Calculated properties

baddeleyite-type HfO2, Ir_Hf, charge +2, spin 3/2, about C1 symmetry, nucleus: O with 1 Ir at 1.86 Å and 2 Hf at 2.17 to 2.23 Å, 1.86 Å from the atom with the most spin by r2SCAN on HSE06 geometries (remark: the ground state is unsure) -> quadrupole coupling eQVzz/h of ¹⁷O -5.10 MHz, net spin on the atom (in its Voronoi cell) 0.293 electrons
gallium nitride GaN, Mn_Ga-O_N associate, charge +1, spin 2, about Cs symmetry, nucleus: O with 3 Ga at 1.99 to 2.00 Å and 1 Mn at 2.15 Å, part of the defect, 2.15 Å from the atom with the most spin by r2SCAN on HSE06 geometries -> quadrupole coupling eQVzz/h of ¹⁷O 2.27 MHz, net spin on the atom (in its Voronoi cell) 0.082 electrons
hafnium zirconium oxide HfZrO4 (space group Pc), Y_Zr-V_O associate, polar orthorhombic phase, Hf and Zr in alternate (001) planes, charge +2, spin 1/2, on the O site with 1 Hf and 2 Zr at a mean 2.11 Å, about C1 symmetry, nucleus: O with 2 Hf at 2.11 to 2.14 Å, 1 O at 2.30 Å and 1 Y at 2.35 Å, with the most spin by r2SCAN on HSE06 geometries -> quadrupole coupling eQVzz/h of ¹⁷O -8.14 MHz, net spin on the atom (in its Voronoi cell) 0.514 electrons
alpha-Al2O3 (space group R-3c), N on O's site next to interstitial Cu, charge +3, spin 3/2, about C1 symmetry, nucleus: O with 4 Al at 1.89 to 2.17 Å and 1 Cu at 1.93 Å, 2.75 Å from the atom with the most spin by PBEsol on HSE06 geometries (remark: the sign means little, as η is near 1) -> quadrupole coupling eQVzz/h of ¹⁷O -3.23 MHz
HfSiO4 (space group I41/amd), Ni on Hf's site, charge -1, spin 3/2, about Cs symmetry, nucleus: O with 1 Si at 1.62 Å, 1 Hf at 2.10 Å and 1 Ni at 2.13 Å, 2.13 Å from the atom with the most spin, mean of 2 alike by r2SCAN on HSE06 geometries -> quadrupole coupling eQVzz/h of ¹⁷O 4.01 MHz, net spin on the atom (in its Voronoi cell) 0.169 electrons
zircon (ZrSiO4), V_O-V_Si associate, charge -1, spin 1/2, about C1 symmetry, nucleus: O with 2 Zr at 1.92 to 2.00 Å, 2.6 Å from the atom with the most spin by r2SCAN on HSE06 geometries (remark: this charge is never the stable one) -> quadrupole coupling eQVzz/h of ¹⁷O 1.68 MHz, net spin on the atom (in its Voronoi cell) 0.027 electrons
magnesium oxide MgO, Na_Mg-H_i associate, charge -1, spin 1/2, about C3v symmetry, nucleus: O with 1 H at 2.00 Å and 6 Mg at 2.05 to 2.19 Å, 2.0 Å from the atom with the most spin by r2SCAN on HSE06 geometries (remark: this charge is never the stable one) -> quadrupole coupling eQVzz/h of ¹⁷O -0.04 MHz, net spin on the atom (in its Voronoi cell) 0.097 electrons
monoclinic ZrO2, C_O-Si_Zr associate, charge +1, spin 1/2, on the O site with 4 Zr at a mean 2.21 Å, about C1 symmetry, nucleus: O with 1 Si at 1.65 Å and 2 Zr at 2.13 to 2.20 Å, 2.68 Å from the atom with the most spin by r2SCAN on HSE06 geometries (remark: this charge is never the stable one) -> quadrupole coupling eQVzz/h of ¹⁷O -2.85 MHz, net spin on the atom (in its Voronoi cell) 0.010 electrons
rutile TiO2, W_Ti, charge 0, spin 1, about Cs symmetry, nucleus: O with 2 Ti at 1.95 to 2.00 Å and 1 W at 1.99 Å, 4.6 Å from the atom with the most spin, mean of 2 alike by HSE06 (remark: the sign means little, as η is near 1) -> quadrupole coupling eQVzz/h of ¹⁷O 1.89 MHz, field-gradient asymmetry η 0.96
rutile GeO2 (space group P42/mnm), N_O-N_O associate, charge -1, spin 1/2, about C1 symmetry, nucleus: O with 3 Ge at 1.87 to 1.93 Å, 2.68 Å from the atom with the most spin by r2SCAN on HSE06 geometries -> quadrupole coupling eQVzz/h of ¹⁷O 7.58 MHz, net spin on the atom (in its Voronoi cell) 0.020 electrons
cubic Y2O3 (space group Ia-3), Cu on Y's site, charge -1, spin 1/2, on the Y site with 6 O at a mean 2.28 Å, about C1 symmetry, nucleus: O with 1 Cu at 2.05 Å and 3 Y at 2.24 to 2.33 Å, 2.05 Å from the atom with the most spin by r2SCAN on HSE06 geometries -> quadrupole coupling eQVzz/h of ¹⁷O -3.53 MHz, net spin on the atom (in its Voronoi cell) 0.055 electrons
hexagonal La2O3 (space group P-3m1), Y_La, charge -1, spin 1/2, about Cs symmetry, nucleus: O with 1 Y at 2.28 Å and 3 La at 2.30 to 2.35 Å, 4.57 Å from the atom with the most spin by r2SCAN on HSE06 geometries (remark: the defect's images may have set the spin's place) -> quadrupole coupling eQVzz/h of ¹⁷O 0.82 MHz, net spin on the atom (in its Voronoi cell) 0.058 electrons